Simulation summary

We ran GFN1-xTB (tight binding) on Al₄P₂AsSb (space group Pmm2, #25) (remark: without LO-TO splitting) and found that its highest zone-center phonon is 416 cm-1.

When mercury oxide (Hg₂O) (space group Pn-3m, #224) is calculated with PET-OMat-S (machine-learned potential) (remark: without LO-TO splitting), the highest zone-center phonon is 315 cm-1.

We ran SevenNet-l3i5 (machine-learned potential) on InVSi₂S₂ (space group P4mm, #99) (remark: doubtful: it relaxed to a cell whose proportions differ from the given one's by over 8%; without LO-TO splitting) and found that its highest zone-center phonon is 307 cm-1.

When cesium thallium iodide (CsTlI₂) (space group P4/mmm, #123) is calculated with PBE (remark: without LO-TO splitting), the highest zone-center phonon is 71 cm-1.

When InAl5P6 (space group P3m1) is calculated with MACE-MPA-0+D3(BJ) (machine-learned potential) (remark: without LO-TO splitting), the highest zone-center phonon is 453 cm-1.

We ran rigid-ion Morse (force field) on GeSiO₄ (space group Cmmm, #65) (+0.75% (001) biaxial strain) (remark: without LO-TO splitting) and found that its highest zone-center phonon is 991 cm-1.

We ran PBEsol on the Cu-Bi compound CuBi (space group P6₃/mmc, #194) (under uniaxial strain of +3.6% in the [1-100] direction, other dimensions fixed) (remark: without LO-TO splitting) and found that its highest zone-center phonon is 197 cm-1.

When Al2AsP (space group P-4m2) is calculated with PBE+D3(BJ) (remark: without LO-TO splitting), the highest zone-center phonon is 421 cm-1.